{"compound": "alpha-quartz silica", "space_group": "#154", "system": "v(Si), spin state with total moment 0 μB for defect charge 0 and 1 μB for defect charge -1, metastable form of the defect at charge 0", "method": "DD-r2SCAN", "remark": "may be a broken-symmetry spin state; one charge is never the lowest (negative U); one vibration describes it poorly; the carrier changes its orbital on the way; such barriers missed their lab check, and real ones can be far lower", "nonradiative hole capture barrier in the Marcus approximation, charge state -1 before capture [eV]": 1.02}
{"compound": "gas-phase reaction WF6 + Si(O)(OSiH3)2 → W(OSiF(OSiH3)2)F5", "system": "second reactant: a molecular model of a silanone, which is an Si=O; surface modeled: silica", "method": "ωB97X-D3(BJ)", "d(W–F) of the broken bond in the product [Å]": 4.41, "MBO(W···F) for the cleaved bond in the product": 0.00, "r(W–O) for the bond formed in the product [Å]": 1.83, "MBO(W–O) for the new bond in the product": 1.23, "r(Si–F) for the bond formed in the product [Å]": 1.58, "MBO(Si–F) for the new bond in the product": 1.23}
{"compound": "T-phase (P4mm) PbTiO3 (001) layer between two grounded Pt (001) contacts", "system": "17 cation planes thick, ending in PbO, fcc Pt strained to fit the film, single domain, with Ba in place of all the outermost cations at its top interface, polarized away from the top interface, planes counted from the interface that the polarization points away from", "method": "r2SCAN+rVV10", "remark": "not checked against measurements; an interface reacted", "out-of-plane polar displacement of cations relative to anions in cation layer 1 [Å]": 0.75, "out-of-plane polar displacement of cations relative to anions in cation layer 2 [Å]": 0.39, "out-of-plane polar displacement of cations relative to anions in cation layer 3 [Å]": 0.39, "out-of-plane polar displacement of cations relative to anions in cation layer 4 [Å]": 0.32, "out-of-plane polar displacement of cations relative to anions in cation layer 5 [Å]": 0.42, "out-of-plane polar displacement of cations relative to anions in cation layer 6 [Å]": 0.32}
{"compound": "electron ionization of gaseous B(SiH3)Cl2 with neutral loss of BCl2 to leave SiH3⁺ and 2 free electrons", "method": "B2GP-PLYP-D3(BJ)//ωB97X-D3(BJ)", "remark": "not checked against measurements", "thermochemical threshold Eth(0 K) [eV]": 11.63}
{"compound": "adsorbate-free (111) surface of CoSi2 with Si/Co/Si as its top three atomic layers", "system": "intact adsorbed CoCp(CO)2, surface coverage 0.91 nm⁻²", "method": "r2SCAN on r2SCAN+rVV10 geometries", "remark": "partly dissociated, with a bond stretched by over 18%", "electron work function (EWF) with adsorbate [eV]": 4.17}
{"compound": "bare (111) face of copper", "system": "reaction RuO4 → RuO3* + O* at a full inhibitor layer of pyridine (bound by pyridine → C5H4N* + ½ H2; 4.7 per nm²), less one molecule per cell,, surface cell area 1.48 nm², p = 10 Pa", "method": "transition-state theory on rev-vdW-DF2//r2SCAN+rVV10", "remark": "not checked against measurements; the product can fall back, so it assumes a further step that takes 1 s; with estimated vibrations", "lg(r_net / s⁻¹) per site, competing pathways excluded, T = 150 °C": -3.8, "lg(r_net / s⁻¹) per site, competing pathways excluded, T = 250 °C": -2.9, "lg(r_net / s⁻¹) per site, competing pathways excluded, T = 350 °C": -2.3}
{"compound": "IGZO (InGaZnO4)", "space_group": "#10", "system": "nearest-neighbor H(i)–v(Ga) pair, cation-ordered structure, total magnetic moment 1 μB for q = +1 and 0 μB for q = 0", "method": "HISS", "remark": "one charge is never the lowest (negative U); from an extrapolated curve; such barriers missed their lab check, and real ones can be far lower", "Eb,p (classical, CC diagram, q = 0 before capture) [eV]": 0.04}
{"compound": "hcp Ru(0001) / Zr-terminated P6/mmm Zr4Al3(10-10) junction", "system": "from bottom to top, 14:3 cell coincidence, strain no more than 2.3%, close-packed rows aligned", "method": "r2SCAN + Landauer transport", "remark": "this method missed its lab check on sharp joins of pure metals; an idealized interface; a lower structure may exist", "area-specific resistance [fΩ m²]": 3.19, "1 − T̄ for electrons incident from the lower Ru (T̄ = mean transmission probability) [%]": 88.0, "average electron reflection probability on incidence from the upper Zr4Al3 [%]": 40.5, "conductance per area from the Landauer formula [×10¹⁵ S/m²]": 0.2012}
{"compound": "(111) surface of gold carrying 0.9 Br per nm² on the terrace", "system": "etch step *AuBr + *Br → AuBr2(g) (the Au is an adatom, and takes Br from the terrace), surface area of 1.16 nm² per cell", "method": "r2SCAN+rVV10", "ZPE correction to Ea [eV]": 0.00}
{"compound": "cyclo[CCCH2CH2CHCHCH2CH2]_ad + O_ad → cyclo[CCCH2CH2CHCHCH2CH]_ad + OH_ad on the (0001) surface of Ru", "method": "rev-vdW-DF2", "d(C–H) at the transition state for the bond being cleaved [Å]": 1.41, "TS H···O distance (bond formation) [Å]": 1.36, "rigid-slab imaginary frequency at the first-order saddle point, given as a positive number [cm-1]": 1533, "net QTAIM charge on the adsorbate in the transition state [e]": -1.59, "ZPE correction to the forward barrier [eV]": -0.18}
{"compound": "Au2GaMg", "space_group": "#194", "method": "r2SCAN + Boltzmann transport", "remark": "this method missed its lab check", "ρph along the a axis at 295 K [μΩ-cm]": 6.63, "c-axis phonon-limited resistivity at 295 K [μΩ-cm]": 19.2, "direction-averaged phonon-limited resistivity at 295 K [μΩ-cm]": 8.48}
{"compound": "cubic strontium titanate", "system": "F(O)", "method": "DD-RSH-CAM", "shortest F–Ti separation, defect charge +1 [Å]": 2.11, "F displacement from the ideal lattice site, charge state +1 [Å]": 0.01}
{"compound": "monoclinic HfO2(010) film with W(110) top and bottom electrodes and 5.6 × 10¹⁴ cm⁻² of extra oxygen", "system": "O atom (bonded to 1 Al at 2.00 Å, 2 W at 2.12 to 2.33 Å and 1 Hf at 2.28 Å; bonded to the added Al; 1.8 Å into the monoclinic HfO2(010) from the electrode's outer plane) at Al on Hf's site (3.0 Å into the monoclinic HfO2(010) from the electrode's outer plane) in a stack", "method": "r2SCAN ΔSCF", "remark": "atoms' shifts narrowly missed their lab check; one small model of the interface", "O 1s BE shift vs. the same atom without the defect [eV]": -0.43}
{"compound": "gas-phase reaction Sn(NEt2)4 + H2S → Sn(NEt2)3(SH) + HNEt2", "method": "transition-state theory on PBE0-D3(BJ)", "remark": "not checked against measurements; the reactants first form a complex; the barrier from the reactants' complex may be much higher", "log10 of the pseudo-first-order rate constant in s⁻¹ at 100 Pa of co-reactant and 200 °C": 3.4, "log10 of the pseudo-first-order rate constant in s⁻¹ at 100 Pa of co-reactant and 300 °C": 3.2, "log10 of the pseudo-first-order rate constant in s⁻¹ at 100 Pa of co-reactant and 400 °C": 3.0}
{"compound": "polar orthorhombic (Pca21) HfO2 with Ni on 3.12% of the cation sites and compensating vacancies on 1.56% of the O sites", "system": "stress-free, one quasi-random Hf31NiO63 cell, single domain, axis 1 the long one and 3 along the polarization as counted from fluorite", "method": "LDA", "remark": "not checked against measurements", "elastic stiffness constant C11 [GPa]": 405, "elastic stiffness constant C22 [GPa]": 399, "elastic stiffness constant C33 [GPa]": 394, "elastic stiffness constant C23 [GPa]": 138, "elastic stiffness constant C13 [GPa]": 133, "elastic stiffness constant C12 [GPa]": 163}
{"compound": "product adduct in the gas-phase ligand-exchange reaction of IrF6 with Al(C2H5)3 to give Ir(C2H5)F5 and Al(C2H5)2F", "system": "on the quartet potential energy surface", "method": "r2SCAN-D4//ωB97X-D3(BJ)", "remark": "not checked against measurements; strong spin-orbit coupling is left out", "enthalpy relative to the separated reactants at 298 K [kJ/mol]": -511.9}